Simulation summary

[r2SCAN on HSE06 geometries] wurtzite AlN (P63mc), C on N's site next to Ca on Al's site, charge -1, spin 1/2, about C3v symmetry, nucleus: Al with 3 N at 1.89 to 1.90 Å and 1 C at 1.92 Å, 1.92 Å from the atom with the most spin, mean of 3 alike: aluminum-27 nuclear quadrupole coupling eQV_zz/h = -6.03 MHz, atomic spin population (Voronoi partitioning) = 0.005 electrons